Task: estimate the PBE result for Lu3Ni2Ge3 [Cmcm].
Answer: heat of formation -0.82 eV/atom

Task: estimate the LDA result for KGe3P3 [Pmc2_1].
Answer: mean atomic volume 24.0 Å³ per atom

Task: estimate the r2SCAN result for Cs2RbInF6 [Fm-3m] (-4.5% uniaxial strain along [111]).
Answer: calculated E_g^dir 6.631 eV

Q: What does PBE give for ordered In0.75Al0.25P [P3m1]?
A: The mean atomic volume is 24.9 Å³ per atom.

Q: What does PBEsol give for InGa5P3As3 [Cm] (-2.25% biaxial strain in the (001) plane)?
A: The unit-cell parameter a is 14.40 angstrom, the lattice parameter b is 3.876 angstrom, the unit-cell parameter c is 9.631 angstrom, the mass density is 5.013 g/cm^3, the average nearest-neighbor distance is 2.379 angstrom and the shortest center-to-vertex distance in the P coordination polyhedron is 2.324 angstrom.

Task: estimate the LDA result for GaBiO4 [P3121] (remark: doubtful: it includes the strain energy of another functional's geometry).
Answer: heat of formation -1.07 eV/atom

Q: What does PBEsol give for a two-dimensional crystal of WSSe (+1.6% biaxial strain in its plane) (remark: doubtful)?
A: The E_vac − E_VBM is 5.80 eV.

Task: estimate the PBE result for TiVO4 [Cmmm].
Answer: mass density 4.340 g/cm^3, average nearest-neighbor distance 1.937 angstrom, unit-cell parameter a 6.518 angstrom, lattice parameter b 6.578 angstrom, unit-cell parameter c 2.906 angstrom and average distance from the Ti site to its 6 nearest neighbors 1.971 angstrom